| compound | symmetry | system | functional | result |
|---|---|---|---|---|
| GaAlSb2 | P-4m2 | +2.4% biaxial strain in the (001) plane | PBEsol+D3(BJ) | total energy per atom referenced to zero strain 8.069 meV atom⁻¹; direction-averaged in-plane stress σ_ip (positive for tension) 1.864 GPa |
| Hf2Ge | I4/mcm | -2.4% biaxial strain in the (001) plane | PET-OMAD-S (machine-learned potential) | total energy per atom referenced to zero strain 14.49 meV atom⁻¹; direction-averaged in-plane stress σ_ip (positive for tension) -5.234 GPa |
| perovskite KMgF3 | Pm-3m | +2.4% biaxial strain in the (001) plane, other dimensions held | r2SCAN+rVV10 | total energy per atom referenced to zero strain 7.058 meV atom⁻¹; direction-averaged in-plane stress σ_ip (positive for tension) 4.303 GPa |
| B3 BeS | - | -0.5% uniaxial strain along [110] | LDA | total energy per atom referenced to zero strain 0.192 meV atom⁻¹; uniaxial stress (+ tensile, − compressive) -0.897 GPa |